Computed values

N3ScY2 [P-3m1, trigonal], n-type carriers | r²SCAN + SOC (remark: The undoped crystal's own electrons and holes change the coefficient by 10 μV/K or more up to 10¹⁸ per cm³ at 600 K and up to 10¹⁹ at 900 K, and the second set's often at heavier doping and lower temperature too. Those values hang on the gap, and on giving electrons and holes the same relaxation time. r2SCAN usually makes a gap too narrow. HSE06 gives these bands a gap of 0.98 eV) | Seebeck coefficient at 300 K (doping 1e+18 per cm³) -441 μV/K | Seebeck coefficient at 300 K (doping 1e+19 per cm³) -248 μV/K | Seebeck coefficient at 300 K (doping 1e+20 per cm³) -90 μV/K | Seebeck coefficient at 300 K (doping 1e+21 per cm³) -23 μV/K
Au2P2Se6Tl2 [C2/m, monoclinic], n-type carriers | r²SCAN + SOC (remark: The undoped crystal's own electrons and holes change the coefficient by 10 μV/K or more up to 10¹⁸ per cm³ at 900 K, and the second set's often at heavier doping and lower temperature too. Those values hang on the gap, and on giving electrons and holes the same relaxation time. r2SCAN usually makes a gap too narrow. HSE06 gives these bands a gap of 1.55 eV) | Seebeck coefficient at 300 K (doping 1e+18 per cm³) -414 μV/K | Seebeck coefficient at 300 K (doping 1e+19 per cm³) -226 μV/K | Seebeck coefficient at 300 K (doping 1e+20 per cm³) -101 μV/K | Seebeck coefficient at 300 K (doping 1e+21 per cm³) -28 μV/K
Ca4S5Sn [I4, tetragonal] | r²SCAN + SOC | undoped conductivity over relaxation time (900 K) 0.00070 ×10¹⁸ per Ω m s
monoclinic ferric orthophosphate | r²SCAN+U and HSE06 | electronic permittivity 3.08 | ionic permittivity 4.65 | refractive index 1.75 | birefringence 0.034 | reflectance below the gap 0.075 | electronic polarisability 8.13 Å³ per formula unit; vs measured: FePO4 (heterosite, Pnma): refractive index = 1.91 (at 589 nm, greatest principal value, natural mineral, may contain Mn)
F4LiO2Re [P-421m, tetragonal] | r²SCAN | refractive indices for light polarised (across c) 1.621 | refractive indices for light polarised (along c) 1.622
As2Ba2Mn2O [C2/m, monoclinic] | r²SCAN | mean on site force constant (Ba) 67 N/m | mean on site force constant (Mn) 121 N/m | mean on site force constant (As) 108 N/m | mean on site force constant (O) 99 N/m
BaSr2CaSb2O [I4mm], electrons | r²SCAN + SOC | Seebeck coefficient at 900 K (doping 1e+18 per cm³) -496 μV/K | Seebeck coefficient at 900 K (doping 1e+19 per cm³) -304 μV/K | Seebeck coefficient at 900 K (doping 1e+20 per cm³) -134 μV/K
CuLaSSrTe2 [Cmcm, orthorhombic] | r²SCAN+rVV10 | mean phonon frequency (Sr) 96 cm-1 | mean phonon frequency (La) 113 cm-1 | mean phonon frequency (Cu) 90 cm-1 | mean phonon frequency (Te) 103 cm-1 | mean phonon frequency (S) 204 cm-1